Computed values

r2SCAN gives TiMoF<sub>6</sub> [P2<sub>1</sub>/c] a density of 3.89 g/cm³, an energy above competing phases of 10 meV/atom and a cohesive energy of 5.07 eV/atom.
PBE predicts that RbF [P6<sub>3</sub>/mmc] has a density of 3.04 g/cm³ and a cohesive energy of 3.59 eV/atom. Experimentally, RbF (Fm-3m) has a cohesive energy of 717 kJ/mol (heats of formation). Experimentally, RbF (NaCl structure, Fm-3m) has a density of 3.8665 g/cm³.
r2SCAN gives NaLi<sub>4</sub>Tc<sub>3</sub>O<sub>13</sub> [P6<sub>3</sub>] (spin polarisation off) a density of 2.96 g/cm³ and a cohesive energy of 4.77 eV/atom.
r2SCAN gives LaMn2B2 [I4/mmm] a density of 6.17 g/cm³, a cohesive energy of 4.83 eV/atom and a states at Fermi level of 0.42 per eV per atom.
r2SCAN predicts that Ni3S2 [P213] has a density of 5.83 g/cm³, an energy above competing phases of 129 meV/atom, a cohesive energy of 4.28 eV/atom and a states at Fermi level of 0.74 per eV per atom. In experiments on Ni3S2 (R32), the cohesive energy is 4.3 eV per atom. In experiments on Ni3S2 (heazlewoodite, R32), the density is 5.87 g/cm³ (calculated from X-ray cell).
r2SCAN gives HgFeS<sub>2</sub> [I-42d] a density of 5.96 g/cm³, an energy above competing phases of 51 meV/atom, a cohesive energy of 3.11 eV/atom and a states at Fermi level of 0.32 per eV per atom.
PBE predicts that HfZrNi [P4/mbm] has a density of 9.97 g/cm³, an energy above competing phases of 4 meV/atom, a cohesive energy of 6.12 eV/atom and a states at Fermi level of 1.08 per eV per atom.
r2SCAN+U predicts that Ni2F5 [P-1] has a density of 3.70 g/cm³ and an energy above competing phases of 69 meV/atom.
r2SCAN gives Si3B3N7 [R3] a density of 3.37 g/cm³, an energy above competing phases of 354 meV/atom and a cohesive energy of 6.06 eV/atom.
r2SCAN+rVV10 gives Na2FeCuAs2 [Ibam, No. 72] a density of 4.72 g/cm³, an energy above competing phases of -37 meV/atom, a cohesive energy of 3.31 eV/atom and a states at Fermi level of 0.04 per eV per atom.
r2SCAN predicts that Sc<sub>5</sub>Cl<sub>8</sub> [C2/m] has a density of 2.64 g/cm³, a cohesive energy of 4.41 eV/atom and a states at Fermi level of 0.23 per eV per atom.
PBE predicts that Bi<sub>2</sub>TeO<sub>6</sub> [P2<sub>1</sub>/c] has a density of 8.49 g/cm³ and a cohesive energy of 4.03 eV/atom.
r2SCAN gives NaMnPt<sub>2</sub>O<sub>6</sub> [Cmmm] a density of 8.34 g/cm³, a cohesive energy of 4.39 eV/atom and a states at Fermi level of 0.16 per eV per atom.
r2SCAN gives Ba<sub>2</sub>(BO<sub>3</sub>)(NO<sub>3</sub>) [Pmn2<sub>1</sub>] a density of 4.22 g/cm³, an energy above competing phases of 48 meV/atom and a cohesive energy of 5.36 eV/atom.
r2SCAN predicts that CsBaSb [Pnma] has a density of 4.46 g/cm³, an energy above competing phases of -52 meV/atom and a cohesive energy of 2.77 eV/atom.
r2SCAN+D4 predicts that As<sub>4</sub>S<sub>4</sub>·2H<sub>2</sub>O [P1] has a density of 2.95 g/cm³.
r2SCAN predicts that Eu<sub>2</sub>PI [R-3m] has a density of 6.01 g/cm³, an energy above competing phases of -66 meV/atom, a cohesive energy of 3.91 eV/atom and a states at Fermi level of 0.37 per eV per atom.
r2SCAN gives pyrochlore Nd<sub>2</sub>Zr<sub>2</sub>O<sub>7</sub> a density of 6.30 g/cm³ and an energy above competing phases of -27 meV/atom. In the lab, it shows a density of 6270 kg/m³.
r2SCAN gives Li<sub>2</sub>BaMg(PO<sub>4</sub>)<sub>2</sub> [P-3] a density of 3.90 g/cm³, an energy above competing phases of 0 meV/atom and a cohesive energy of 5.45 eV/atom.
r2SCAN gives KSCN [Cm] a density of 1.59 g/cm³ and a cohesive energy of 4.54 eV/atom. Experimentally, KSCN (orthorhombic, Pbcm) has a density of 1.886 g/cm³.
r2SCAN gives K<sub>2</sub>CuO<sub>2</sub> [Ibam] a density of 3.47 g/cm³, an energy above competing phases of 135 meV/atom and a cohesive energy of 3.33 eV/atom.
r2SCAN gives LiNpCu<sub>2</sub>P<sub>2</sub> [P-3m1] a density of 7.85 g/cm³, an energy above competing phases of -47 meV/atom, a cohesive energy of 4.25 eV/atom and a states at Fermi level of 0.10 per eV per atom.
r2SCAN gives Sc<sub>7</sub>As<sub>3</sub> [P6<sub>3</sub>mc] a density of 4.27 g/cm³, an energy above competing phases of 0 meV/atom, a cohesive energy of 4.68 eV/atom and a states at Fermi level of 0.47 per eV per atom. In experiments on Sc7As3 (tetragonal, I4/mcm), the density is 4.31 g/cm³ (X-ray density, X-ray diffraction).
r2SCAN+U+rVV10 predicts that Cs<sub>2</sub>CuMnBr<sub>6</sub> [Cmc2<sub>1</sub>] has a density of 4.70 g/cm³ and an energy above competing phases of 12 meV/atom.